Calculated properties

Experiment gives CuI2O6 (P21) a density of 5.275 g/cm³ (α, monoclinic). At the r2SCAN+U+rVV10 level, alpha-CuI2O6 shows a ρ of 5.43 g/cm^3 and an energy relative to the most stable decomposition products of -57 meV/atom. Measurements on Se (P3121) find a density of 4.8 g/cm³ (grey, 298 K) and a cohesive energy of 217 kJ/mol (0 K). According to r2SCAN+rVV10, trigonal Se (P3121) has a ρ of 4.86 g/cm^3, an energy relative to the most stable decomposition products of 0 meV/atom and a cohesive energy of 2.69 eV/atom. At the DFT-r2SCAN level, CePd2Ge2 (cerium palladium germanide) (I4/mmm, No. 139) shows a ρ of 8.69 g/cm^3, an energy relative to the most stable decomposition products of -27 meV/atom, a cohesive energy of 4.83 eV/atom and a density of states at the Fermi energy of 0.57 per eV per atom. At the r2SCAN+rVV10 level, SrSiF6 (R-3m) shows a ρ of 4.17 g/cm^3, an energy relative to the most stable decomposition products of -131 meV/atom and a cohesive energy of 5.37 eV/atom. According to DFT-r2SCAN, Cs2MoCl6 (cesium molybdenum chloride) (I4/mmm, No. 139) has a ρ of 3.41 g/cm^3, an energy relative to the most stable decomposition products of -56 meV/atom and a cohesive energy of 3.41 eV/atom. According to r2SCAN+rVV10, As2CdGeRb (P-1, No. 2) has a ρ of 5.12 g/cm^3, an energy relative to the most stable decomposition products of -31 meV/atom and a cohesive energy of 2.87 eV/atom. At the r2SCAN+rVV10 level, chalcopyrite As2GeMg shows a ρ of 4.20 g/cm^3, an energy relative to the most stable decomposition products of 13 meV/atom and a cohesive energy of 3.35 eV/atom. According to r2SCAN+rVV10, Th2Cu2Sn (Cmmm) has a ρ of 10.42 g/cm^3, an energy relative to the most stable decomposition products of 1 meV/atom, a cohesive energy of 5.28 eV/atom and a density of states at the Fermi energy of 0.77 per eV per atom. At the DFT-r2SCAN level, Ti10FeSb5 (I422) shows a ρ of 6.62 g/cm^3, an energy relative to the most stable decomposition products of -6 meV/atom, a cohesive energy of 4.54 eV/atom and a density of states at the Fermi energy of 0.74 per eV per atom. At the r2SCAN+U level, LiMn2P5O16 (Pc) shows a ρ of 2.87 g/cm^3 and an energy relative to the most stable decomposition products of 7 meV/atom. According to DFT-r2SCAN, Co2ZnSi (cobalt zinc silicide) (P4/mmm, No. 123) has a ρ of 8.06 g/cm^3, an energy relative to the most stable decomposition products of -6 meV/atom, a cohesive energy of 4.17 eV/atom and a density of states at the Fermi energy of 0.29 per eV per atom. At the r2SCAN+U level, CrOF3 (P41) shows a ρ of 3.53 g/cm^3 and an energy relative to the most stable decomposition products of 165 meV/atom. According to DFT-r2SCAN, the Gd-Co-Al-Sn compound Gd2CoAl4Sn2 (I4/mmm, No. 139) has a ρ of 6.45 g/cm^3, an energy relative to the most stable decomposition products of -1 meV/atom, a cohesive energy of 4.29 eV/atom and a density of states at the Fermi energy of 0.22 per eV per atom. According to rev-vdW-DF2, Sb8Te3 (R-3m, No. 166) has a ρ of 6.42 g/cm^3, an energy relative to the most stable decomposition products of 6 meV/atom and a density of states at the Fermi energy of 0.07 per eV per atom. According to r2SCAN+U, CrCuO6Te (P42nm, No. 102) has a ρ of 6.07 g/cm^3, an energy relative to the most stable decomposition products of 48 meV/atom and a density of states at the Fermi energy of 0.22 per eV per atom. At the r2SCAN+U level, CaV2O5 (calcium vanadium oxide) (Pmmn, No. 59) shows a ρ of 3.69 g/cm^3. According to r2SCAN+U, NaHf2VF11 (sodium hafnium vanadium fluoride) (C2/m, No. 12) has a ρ of 4.94 g/cm^3 and an energy relative to the most stable decomposition products of -8 meV/atom. According to DFT-r2SCAN, the Mn-Fe compound Mn17Fe12 (I-43m, No. 217) has a ρ of 6.99 g/cm^3, an energy relative to the most stable decomposition products of 112 meV/atom, a cohesive energy of 3.71 eV/atom and a density of states at the Fermi energy of 0.57 per eV per atom. At the DFT-r2SCAN level, the Ho-Mn-Sn compound HoMnSn2 (Pbam, No. 55) shows a ρ of 8.33 g/cm^3, an energy relative to the most stable decomposition products of -19 meV/atom and a density of states at the Fermi energy of 0.51 per eV per atom. At the r2SCAN+rVV10 level, GePb3Te4 (Pm-3m, No. 221) shows a ρ of 7.70 g/cm^3, an energy relative to the most stable decomposition products of 64 meV/atom and a cohesive energy of 3.24 eV/atom. Experimentally, BeCo (Pm-3m) has a density of 6.307 g/cm³ (X-ray density). According to DFT-r2SCAN, CsCl-type BeCo has a ρ of 6.62 g/cm^3, an energy relative to the most stable decomposition products of 4 meV/atom, a cohesive energy of 4.44 eV/atom and a density of states at the Fermi energy of 0.85 per eV per atom. In experiments on K2TaCl6 (phase not stated), the density is 3.017 g/cm³. According to DFT-r2SCAN, K2TaCl6 (potassium tantalum chloride) (I4/mmm, No. 139) has a ρ of 3.18 g/cm^3, an energy relative to the most stable decomposition products of 9 meV/atom and a cohesive energy of 3.83 eV/atom. According to DFT-HSE06, PrCrO4 (I41/amd) has a ρ of 4.88 g/cm^3 and an energy relative to the most stable decomposition products of -29 meV/atom. At the DFT-r2SCAN level, the Fe-Rh compound Fe3Rh (P-6m2, No. 187) shows a ρ of 8.82 g/cm^3, an energy relative to the most stable decomposition products of 224 meV/atom, a cohesive energy of 4.80 eV/atom and a density of states at the Fermi energy of 1.05 per eV per atom. At the DFT-HSE06 level, HfMoN2 (hafnium molybdenum nitride) (P63/mmc, No. 194) shows a ρ of 11.76 g/cm^3. At the DFT-r2SCAN level, YTaSi (yttrium tantalum silicide) (P4/nmm, No. 129) shows a ρ of 7.96 g/cm^3, an energy relative to the most stable decomposition products of -12 meV/atom, a cohesive energy of 6.26 eV/atom and a density of states at the Fermi energy of 0.33 per eV per atom. In the lab, AlLiO2 (P41212) shows a density of 2.55 g/cm³ (γ). At the DFT-r2SCAN level, γ-AlLiO2 shows a ρ of 2.63 g/cm^3, an energy relative to the most stable decomposition products of 11 meV/atom and a cohesive energy of 5.67 eV/atom. At the DFT-r2SCAN level, BeIn2S4 (beryllium indium sulfide) (I-42m, No. 121) shows a ρ of 3.81 g/cm^3, an energy relative to the most stable decomposition products of 19 meV/atom and a cohesive energy of 3.79 eV/atom. According to DFT-r2SCAN, MgZr3O (Cmcm) has a ρ of 5.64 g/cm^3, an energy relative to the most stable decomposition products of 85 meV/atom, a cohesive energy of 5.45 eV/atom and a density of states at the Fermi energy of 0.55 per eV per atom. When Cs2O4Se (Pnma) is measured, the density is 4.4528 g/cm³ (293 K). According to DFT-r2SCAN, beta-K2SO4-type Cs2O4Se has a ρ of 4.44 g/cm^3, an energy relative to the most stable decomposition products of -179 meV/atom and a cohesive energy of 3.74 eV/atom. According to DFT-r2SCAN, cubic Sr2Si (Fm-3m) has a ρ of 3.05 g/cm^3, an energy relative to the most stable decomposition products of 6 meV/atom and a cohesive energy of 3.21 eV/atom. According to revTPSS, ZrTa2C3 (zirconium tantalum carbide) (Immm, No. 71) has a ρ of 11.72 g/cm^3 and a density of states at the Fermi energy of 0.29 per eV per atom.